Computed values

| formula | case | theory | remark | average energy of the spin-majority V d-derived level within the conduction band, referenced to the valence-band maximum [eV] | majority-spin conduction-band V d level, bottom relative to E$_{VBM}$ [eV] | maximum energy of the majority-spin V d-like conduction-band resonance above E$_{VBM}$ [eV] | filling of the majority-spin vanadium d level in the conduction band [%] | localization on V of the majority-spin V d level in the CB [%] |
|---|---|---|---|---|---|---|---|---|
| V-doped SiGe (F-43m, 6.25% of Si sites substituted, 1.5×10²¹ cm⁻³) | long-range-ordered alloy, regularly spaced neutral dopants, constrained to the pristine r2SCAN cell, no SO coupling | HSE06 on r2SCAN geometries | not checked against measurements; its carriers are neither clearly free nor bound; the valence band edge is ill-defined | 1.51 | 1.46 | 1.60 | 0.0 | 53 |